Calculated properties

[r²SCAN] (010)-oriented Mn2NiSb surface in Pmn21, No. 31: surface energy = 0.56 J/m²
[r²SCAN+rVV10] GeBN2Cl in P3, No. 143: volume = 15.6 Å³ per atom
[r²SCAN] MgMnAl2O6 in R-3, No. 148: density = 4.25 g/cm³, energy above competing phases = 53 meV/atom, cohesive energy = 5.75 eV/atom
[r²SCAN+U] CuO in I41/acd, No. 142 (remark: not an altermagnet): spin polarisation of a current along its best direction = 0.00 %, largest altermagnetic splitting = 0.00 eV, mean altermagnetic splitting = 0.000 eV
[r²SCAN] fluorite-type PtIn2: formation energy = -0.61 eV per atom
[r²SCAN+U] CsFeO2 in Cc, No. 9: formation energy = -1.78 eV per atom
[r²SCAN+U+rVV10] Ga2VO4 in Imma, No. 74: net magnetic moment = 0.00 μB per atom
[r²SCAN+rVV10] Y2ScNi2Bi5 in Pm, No. 6: formation energy = -0.65 eV per atom
[r²SCAN+rVV10] In2Te3 in Cc, No. 9: formation energy = -0.42 eV per atom [experiment: In2Te3 (F-43m): formation enthalpy -47.4 kcal/mol (298 K, combustion calorimetry)]
[r²SCAN+rVV10] ScTi4P5 in P63/mmc, No. 194: formation energy = -1.28 eV per atom
[r²SCAN+rVV10] MgCoCuZn2As3 in P1, No. 1: density = 6.30 g/cm³, energy above competing phases = 102 meV/atom, cohesive energy = 3.18 eV/atom, states at Fermi level = 0.16 per eV per atom
[r²SCAN] SrGaSn5 in Cmc21, No. 36: formation energy = -0.19 eV per atom